compound, space group, system, functional, result
Rh₄CoSi₂, #166, parallel (FM) spin order, HSE06, largest on-site spin moment 2.245 Bohr magnetons
La₂PdZnSb₂O₂, #115, -, TM, mean density of states in a window of roughly ±0.2 eV centred on EF 0.294 states/eV per atom